Within r2SCAN, Ru substituting for Ir at the Σ3 (112)[1-10] symmetric tilt grain boundary in IrAl with the CsCl structure (most favorable segregation site, 1 solute per 0.88 nm²) is found to have a shortest Ru–Al interatomic distance involving the solute of 2.56 angstrom, a shortest Ru–Ir interatomic distance involving the solute of 2.98 angstrom, a q_Bader of the Ru solute of -1.85 e and a V_Vor(Ru solute) of 13.2 Å3.